crystal & symmetry & system & functional & remark & work function [eV] \\
\hline
CaBe2Ge2-type SrPd₂Sb₂ (100) & - & 11.6 Å slab & HSE06 & - & 4.1 \\
Fe₅Co₆Al (001) & #71 & 17.9 Å slab & PBEsol & - & 5.1 \\
YScGe2 & Pmc21 & (110) surface, 9.4 Å film & r²SCAN+SOC & - & 3.0 \\
Ca₂PdCuAl₄ (010) & #38 & 8.3 Å slab & vdW-DF2 & - & 4.1 \\
Rh₂PdSn (100) & #139 & 8.1 Å slab & r²SCAN & - & 4.7 \\
Zr₃TaSe₈ & #166 & freestanding sheet, thickness of 2 layers & HISS & - & 5.1 \\
Pd₂AgGa & - & film, in (110) orientation,, thickness t ≈ 8 Å & HSE06 & doubtful & 4.6 \\
TiNi3 & I4/mmm & (100) surface, 5.3 Å film & TM & - & 4.4 \\
SrLaAgIn & F-43m & (110) surface, 11.0 Å film & HSE06 & - & 2.9 \\
Ti3AgTe6 & R-3 & (11-20) surface, 9.8 Å film & r²SCAN & - & 5.0 \\
Ti₂MoAu (110) & #123 & 9.1 Å slab & r²SCAN & - & 4.4 \\
MgRuGa (110) & #107 & 11.2 Å slab & MS1 & - & 4.2 \\
NbPtPd₄ (100) & #65 & 7.8 Å slab & HSE06 & - & 4.7 \\
TlFeBr₃ (001) & #62 & 15.1 Å slab & PBEsol & - & 4.6 \\
La₂PdGa₁₀ (101) & #139 & 12.9 Å slab & r²SCAN & - & 4.2 \\
ZrRhCuSi₂ (100) & #119 & 5.6 Å slab & SG4 & - & 4.4 \\